Simulation summary

r2SCAN+rVV10 gives monoclinic ZrHfS2Se2 (Pm, no. 6) (+2.4% uniaxial strain along [010]) an energy relative to the unstrained cell of 5.162 meV/atom and a uniaxial stress, positive in tension of 2.885 GPa. GGA-PBEsol gives GeSiCSn (Pmn21) (-2% uniaxial strain along [001]) an energy relative to the unstrained cell of 2.787 meV/atom and a uniaxial stress, positive in tension of -2.332 GPa. GGA-PBEsol predicts that In4Ga2P3As3 (Cm) (-0.75% uniaxial strain along [001]) has an energy relative to the unstrained cell of 0.424 meV/atom and a uniaxial stress, positive in tension of -0.697 GPa. GGA-PBE predicts that monoclinic sodium gold bromide (NaAuBr3) (C2/m, no. 12) (+3.38% shear strain between [001] and [010]) has an energy relative to the unstrained cell of 0.473 meV/atom and a shear stress of 0.144 GPa. GFN1-xTB (tight binding) predicts that rock salt VC (Fm-3m, no. 225) (+1% biaxial strain in the (001) plane) has an energy relative to the unstrained cell of 3.188 meV/atom and a mean in-plane stress, positive in tension of 4.290 GPa. Stillinger-Weber (force field) gives hawleyite (CdS) (-0.5% biaxial strain in the (110) plane) an energy relative to the unstrained cell of 0.523 meV/atom and a mean in-plane stress, positive in tension of -0.678 GPa. PET-OMAD-S (machine-learned potential) predicts that tetragonal SnSi5Ge6 (P-4m2, no. 115) (+2.25% shear strain between [110] and [001]) has an energy relative to the unstrained cell of 1.571 meV/atom and a shear stress of 1.026 GPa. rigid-ion Morse (force field) predicts that cubic ordered Mg0.75Zn0.25O (Pm-3m, no. 221) (+1% biaxial strain in the (001) plane) has an energy relative to the unstrained cell of 1.850 meV/atom and a mean in-plane stress, positive in tension of 3.061 GPa. LDA gives trigonal indium gallium antimonide (In2GaSb3) (P3m1, no. 156) (+3% biaxial strain in the (0001) plane, other dimensions held) an energy relative to the unstrained cell of 19.42 meV/atom and a mean in-plane stress, positive in tension of 3.021 GPa. PET-OMAD-S (machine-learned potential) predicts that monoclinic Na6SiWO8 (P2, no. 3) (-0.5% biaxial strain in the (100) plane) has an energy relative to the unstrained cell of 0.249 meV/atom and a mean in-plane stress, positive in tension of -0.676 GPa. LDA predicts that trigonal ordered HgS0.5Se0.5 (P3m1, no. 156) (-1.2% biaxial strain in the (0001) plane) has an energy relative to the unstrained cell of 1.860 meV/atom and a mean in-plane stress, positive in tension of -0.926 GPa. GGA-PBEsol predicts that Hg2MgSTe2 (Imm2) (-1% uniaxial strain along [100]) has an energy relative to the unstrained cell of 0.423 meV/atom and a uniaxial stress, positive in tension of -0.440 GPa. MACE-MPA-0+D3(BJ) (machine-learned potential) predicts that alpha-BeI2 (Ibam, no. 72) (-0.8% uniaxial strain along [001]) has an energy relative to the unstrained cell of 0.171 meV/atom and a uniaxial stress, positive in tension of -0.231 GPa. MACE-MPA-0+D3(BJ) (machine-learned potential) predicts that trigonal Sn3S4Se2 (P3m1, no. 156) (+1.2% biaxial strain in the (0001) plane) has an energy relative to the unstrained cell of 3.119 meV/atom and a mean in-plane stress, positive in tension of 1.713 GPa. PBEsol+D3(BJ) predicts that Zn2PCl (P3m1) (+1.5% biaxial strain in the (0001) plane, other dimensions held) has an energy relative to the unstrained cell of 5.082 meV/atom and a mean in-plane stress, positive in tension of 2.510 GPa. GGA-PBEsol gives cubic lead fluoride (PbF2) (Fm-3m, no. 225) (+3% biaxial strain in the (111) plane) an energy relative to the unstrained cell of 8.638 meV/atom and a mean in-plane stress, positive in tension of 2.696 GPa. MACE-MPA-0 (machine-learned potential) predicts that Hf2NbO6 (P-3m1) (-3.6% uniaxial strain along [0001]) has an energy relative to the unstrained cell of 6.821 meV/atom and a uniaxial stress, positive in tension of -5.582 GPa. SevenNet-l3i5 (machine-learned potential) gives TiMoGe2 (P-6m2) (+2.4% biaxial strain in the (0001) plane, other dimensions held) an energy relative to the unstrained cell of 12.82 meV/atom and a mean in-plane stress, positive in tension of 4.878 GPa. PBE+D3(BJ) predicts that tetragonal Bi2O2Se (I4/mmm, no. 139) (+4.5% uniaxial strain along [001], other dimensions held) has an energy relative to the unstrained cell of 13.53 meV/atom and a uniaxial stress, positive in tension of 4.925 GPa. EAM (force field) predicts that trigonal intermetallic CuAl5 (P-3m1, no. 164) (-4.5% uniaxial strain along [0001]) has an energy relative to the unstrained cell of 8.288 meV/atom and a uniaxial stress, positive in tension of -3.685 GPa. GGA-PBEsol predicts that monoclinic scandium indium gallium nitride (ScIn4GaN6) (C2/m, no. 12) (-1.6% biaxial strain in the (001) plane) has an energy relative to the unstrained cell of 6.605 meV/atom and a mean in-plane stress, positive in tension of -5.639 GPa. GGA-PBE predicts that tetragonal sodium mercury oxide (Na2HgO2) (I4/mmm, no. 139) (+1.6% biaxial strain in the (001) plane) has an energy relative to the unstrained cell of 1.556 meV/atom and a mean in-plane stress, positive in tension of 1.129 GPa. MACE-MPA-0 (machine-learned potential) gives orthorhombic Pt2Ti2GeSi (Pmn21, no. 31) (+1% uniaxial strain along [010], other dimensions held) an energy relative to the unstrained cell of 1.159 meV/atom and a uniaxial stress, positive in tension of 2.354 GPa. LDA gives HfZrCl8 (P2) (+2% biaxial strain in the (100) plane) an energy relative to the unstrained cell of 1.965 meV/atom and a mean in-plane stress, positive in tension of 0.586 GPa. PET-OMAD-S (machine-learned potential) predicts that monoclinic Ge11Si (Cm, no. 8) (+0.5% biaxial strain in the (010) plane) has an energy relative to the unstrained cell of 0.499 meV/atom and a mean in-plane stress, positive in tension of 0.703 GPa. MACE-MPA-0 (machine-learned potential) gives monoclinic yttrium scandium aluminum nitride (YSc3Al2N6) (C2, no. 5) (-1% biaxial strain in the (001) plane) an energy relative to the unstrained cell of 3.311 meV/atom and a mean in-plane stress, positive in tension of -4.875 GPa. SCAN gives tetragonal barium zirconium titanium oxide (Ba3ZrTi2O9) (P4mm, no. 99) (+1% biaxial strain in the (001) plane) (remark: doubtful: the cell isn't fully relaxed) an energy relative to the unstrained cell of 2.575 meV/atom and a mean in-plane stress, positive in tension of 3.255 GPa. EAM (force field) gives Cu6Al5 (C2/c) (+1% biaxial strain in the (001) plane) an energy relative to the unstrained cell of 1.526 meV/atom and a mean in-plane stress, positive in tension of 1.577 GPa. SevenNet-l3i5 (machine-learned potential) predicts that delta-MoN (P63mc) (-3.6% biaxial strain in the (0001) plane) has an energy relative to the unstrained cell of 42.95 meV/atom and a mean in-plane stress, positive in tension of -21.26 GPa. PET-OMat-S (machine-learned potential) predicts that monoclinic ordered Si0.5Ge0.5 (C2/m, no. 12) (-0.75% biaxial strain in the (100) plane) has an energy relative to the unstrained cell of 1.252 meV/atom and a mean in-plane stress, positive in tension of -1.244 GPa. r²SCAN gives tetragonal lead zirconium oxide (PbZrO3) (P4mm, no. 99) (+3.6% biaxial strain in the (100) plane, other dimensions held) an energy relative to the unstrained cell of 29.57 meV/atom and a mean in-plane stress, positive in tension of 7.825 GPa. PET-OMat-S (machine-learned potential) gives Cu3Al5 (Pmm2) (-2.25% uniaxial strain along [001], other dimensions held) an energy relative to the unstrained cell of 4.145 meV/atom and a uniaxial stress, positive in tension of -4.354 GPa.